Calculated properties

Formula; Symmetry; Theory; Remark; Result; experimental value
K₂ZnSiTe₄; I4̄2m; r²SCAN; -; "shear modulus of elasticity 13 GPa; Young's modulus 32 GPa"; -
CuGeAsSe; R3m; r²SCAN; -; E_form -0.19 eV/atom; -
La₈CoNi₂; C2/m; r²SCAN; -; "crystal density 6.28 g cm⁻³; cohesive energy E_c 4.24 eV/atom"; -
orthorhombic distrontium silicate; -; diffusion Monte Carlo on cohesion (with LDA's fixed nodes, against r2SCAN); -; DMC correction to the cohesive energy -0.06 eV/atom; -
ordered AlSb₀.₁₂₅As₀.₈₇₅; F4̄3m; r²SCAN; -; "shear modulus of elasticity 43 GPa; Young's modulus 107 GPa"; -
LiSiBO₄; I4̄; r2SCAN+rVV10; -; "shear modulus of elasticity 77 GPa; Young's modulus 185 GPa"; -
CuGaSnSe₄; I4̄; HSE06; -; calculated direct band gap 1.42 eV; -
MgSb2(PO4)2(OH)2; P1; HSE06; -; calculated band gap 4.89 eV; -
trigonal elemental selenium; -; diffusion Monte Carlo on cohesion (with LDA's fixed nodes, against r2SCAN+rVV10); -; DMC correction to the cohesive energy -0.28 eV/atom; -
Sc₂Mg₂Co; I4/mmm; r²SCAN; -; "crystal density 3.25 g cm⁻³; energy relative to competing phases -11 meV per atom; cohesive energy E_c 3.43 eV/atom; density of states at the Fermi energy 0.28 per eV per atom"; -
NdVO₃; P2₁/m; r2SCAN+U; -; Li insertion capacity 54 mAh/g; -
HgCd₂Te₂Se; Cmc2₁; G0W0 with spin-orbit coupling; -; calculated band gap 0.85 eV; -
CsSnS₃; P1̄; r2SCAN+rVV10; -; E_form -0.88 eV/atom; -
CdNi₂O₄; I4₁/amd; G0W0@HSE06; -; "minimum direct quasiparticle gap within a single spin channel (G_0W_0, HSE06 starting point) 2.28 eV; CBM exchange splitting (G0W0, HSE06 starting point) 0.51 eV; bandgap from single-shot GW on top of HSE06 1.86 eV; VBM spin splitting (G0W0, HSE06 starting point) 0.82 eV"; -
Mg2AsF; Pmmn; r²SCAN; -; "crystal density 3.57 g cm⁻³; energy relative to competing phases 143 meV per atom; cohesive energy E_c 3.58 eV/atom"; -
zinc-blende magnesium telluride; -; diffusion Monte Carlo on cohesion (with LDA's fixed nodes); -; cohesive energy E_coh from diffusion quantum Monte Carlo 3.12 eV/atom; MgTe (phase not stated): cohesive energy 132 kcal/mol (four-coordinate structure)
Sc₃Co₈Sn; R3m; r²SCAN; -; "crystal density 7.27 g cm⁻³; energy relative to competing phases 24 meV per atom; cohesive energy E_c 4.66 eV/atom; density of states at the Fermi energy 0.84 per eV per atom"; -
La₃Ni₂Ge₂; Pbcm; PBEsol; -; magnetic moment 0.00 μ_B/atom; -
Hf₂AlSi₂; Immm; r²SCAN; -; B_0 148 GPa; -
La₂MnGe₄; Amm2; r²SCAN; -; "crystal density 6.45 g cm⁻³; energy relative to competing phases 48 meV per atom; cohesive energy E_c 4.48 eV/atom; density of states at the Fermi energy 0.37 per eV per atom"; -
Co₁₀RuB₃; Fm3̄m; r²SCAN; -; "crystal density 8.62 g cm⁻³; energy relative to competing phases 86 meV per atom; cohesive energy E_c 5.20 eV/atom; density of states at the Fermi energy 0.71 per eV per atom"; -
MnTi₂S₆; P3̄m1; r²SCAN; -; average volume per atom 19.9 A^3/atom; -
PdIrO4; P2/m; r²SCAN; -; "shear modulus of elasticity 94 GPa; Young's modulus 244 GPa"; -
Tb₃Se₄; I4̄3d; r²SCAN; 4f moments left out; magnetic moment 0.00 μ_B/atom; -